Calculated properties

Sn3GeS8, sheet, +2% uniaxial strain along a shortest lattice vector; PBE; electron effective mass m*: 0.41 m_e
Al5 Cu4 Rh3 in Cmm2, orthorhombic; PBEsol; cell volume per atom: 13.5 A^3/atom
Nb2 O8 Ti1 V1 in Cm, monoclinic, uniaxial strain ε = +1.5% along [010]; PBEsol; longest center-to-vertex distance in the V coordination polyhedron: 2.182 Å; average transverse strain: -0.604 %
orthorhombic lanthanum tantalate, +1.5% isotropic strain within the (001) plane; PBE; calculated smallest direct gap: 3.342 eV